First-principles data

Within DFT (PBEsol), Al2CuCo (P-6m2) is found to have a theoretical band gap E_g of 0.00 eV.

Within mBJ, BiAlO3 (R3m) (+3% biaxial strain in the (0001) plane) is found to have an electron effective mass m* of 0.40 m_0.

Within LAK, Co9Ta2Ti (P4/mmm) (pressure: 10 GPa) is found to have a theoretical band gap E_g of 0.00 eV.

GeVN2 (R-3m) was studied in PET-OMat-S (machine-learned potential) (remark: without LO-TO splitting), where its highest optical phonon frequency at Γ equals 456 cm⁻¹.